Computed values

Ag3VO4 in Pmn21 / HSE06 hybrid DFT / computed least direct gap 2.26 eV / computed band gap with spin-orbit coupling 2.23 eV
orthorhombic SrNiH₄ in #63 / HSE06 hybrid DFT / computed least direct gap 1.48 eV
monoclinic C₁₂H₁₄CuN₄O₅ in #5 / HSE06 hybrid DFT / computed least direct gap 3.40 eV
cubic Sr₆SnO₈ in #225 / HSE06 hybrid DFT / computed least direct gap 4.05 eV / computed band gap with spin-orbit coupling 3.96 eV / computed least direct gap with spin-orbit coupling 4.02 eV
orthorhombic Ba₂MnO₄ in #62 / HSE06 hybrid DFT / computed least direct gap 2.37 eV
monoclinic BaW₂TeO₉ in #4 / HSE06 hybrid DFT / computed least direct gap 4.77 eV / computed band gap with spin-orbit coupling 4.55 eV / computed least direct gap with spin-orbit coupling 4.68 eV
hexagonal La₃ZnAlS₇ in #173 / HSE06 hybrid DFT / computed least direct gap 3.52 eV / computed band gap with spin-orbit coupling 3.26 eV
trigonal KSrScCl₆ in #163 / HSE06 hybrid DFT / computed least direct gap 5.80 eV / computed band gap with spin-orbit coupling 5.75 eV
monoclinic Fe₂SnCl₈ in #12 / HSE06 hybrid DFT / computed least direct gap 2.45 eV / computed band gap with spin-orbit coupling 2.44 eV
cubic Ba₂LaIrO₆ in #225 / HSE06 hybrid DFT / computed least direct gap 1.31 eV
cubic RaAt₂ in #225 / HSE06 hybrid DFT / computed least direct gap 3.74 eV / computed band gap with spin-orbit coupling 2.77 eV / computed least direct gap with spin-orbit coupling 2.77 eV
monoclinic Li₅FeSi₂O₈ in #5 / HSE06 hybrid DFT / computed least direct gap 4.02 eV
rhombohedral SrCoF₆ in #148 / HSE06 hybrid DFT / computed least direct gap 3.86 eV
NaHgReO4 in Cmcm / r2SCAN+rVV10 / computed least direct gap 3.07 eV / computed band gap with spin-orbit coupling 2.92 eV
rhombohedral Tb₂SnI₂ in #166 / HSE06 hybrid DFT (remark: 4f levels left out) / computed least direct gap 0.75 eV
monoclinic Pb₂US₄Br in #12 / HSE06 hybrid DFT / computed least direct gap 1.76 eV
Na4CmO4 in C2/m / HSE06 hybrid DFT / computed least direct gap 1.84 eV / computed band gap with spin-orbit coupling 1.79 eV
monoclinic Li₂PmSmSe₄ in #10 / HSE06 hybrid DFT (remark: 4f levels left out) / computed least direct gap 2.16 eV
K2CdFeF6 in I4/mmm / HSE06 hybrid DFT / computed least direct gap 2.56 eV
ZnNiPt2O6 in Cmmm / HSE06 hybrid DFT / computed least direct gap 2.78 eV / computed band gap with spin-orbit coupling 2.56 eV
La2GaSbO7 in Imma / HSE06 hybrid DFT / computed least direct gap 3.94 eV / computed band gap with spin-orbit coupling 3.94 eV / computed least direct gap with spin-orbit coupling 3.94 eV
rhombohedral Tl₃Al₂F₉ in #167 / r2SCAN meta-GGA / computed least direct gap 5.54 eV / computed band gap with spin-orbit coupling 5.19 eV
tetragonal Ce₄ThO₁₀ in #87 / HSE06 hybrid DFT / computed least direct gap 3.54 eV / computed band gap with spin-orbit coupling 3.41 eV / computed least direct gap with spin-orbit coupling 3.41 eV
triclinic CoAlW₂O₈ in #2 / r2SCAN+U / computed least direct gap 1.15 eV / computed band gap with spin-orbit coupling 1.03 eV
C3H11N6O3PS2 in P-1 / HSE06 hybrid DFT / computed least direct gap 4.82 eV / computed band gap with spin-orbit coupling 4.75 eV
triclinic MgP₄O₆Cl₁₀ in #2 / HSE06 hybrid DFT / computed least direct gap 5.49 eV / computed band gap with spin-orbit coupling 5.48 eV
tetragonal LaIrSi in #129 / HSE06 hybrid DFT / computed least direct gap 0.65 eV / computed band gap with spin-orbit coupling 0.50 eV / computed least direct gap with spin-orbit coupling 0.65 eV; vs lab value: LaIrSi (LaIrSi (ZrOS) type, P213): band gap 0 eV (a metal, no gap)
SbI2Cl in Imm2 / HSE06 hybrid DFT / computed least direct gap 2.52 eV / computed band gap with spin-orbit coupling 2.09 eV / computed least direct gap with spin-orbit coupling 2.31 eV
monoclinic K₂ErBiTe₄ in #10 / HSE06 hybrid DFT (remark: 4f levels left out) / computed least direct gap 2.24 eV
trigonal EuGa₂Si₂O₈ in #147 / HSE06 hybrid DFT / computed least direct gap 2.17 eV
CsFePaO5 in C2/c / r2SCAN+U / computed least direct gap 0.54 eV / computed band gap with spin-orbit coupling 0.38 eV
orthorhombic Ca₅In₂Sb₆ in #55 / HSE06 hybrid DFT / computed least direct gap 0.63 eV / computed band gap with spin-orbit coupling 0.54 eV / computed least direct gap with spin-orbit coupling 0.54 eV; vs lab value: optical gap 0.64 eV (Ca5Ga2As6 type, optical absorption), band gap 0.64 eV (orthorhombic)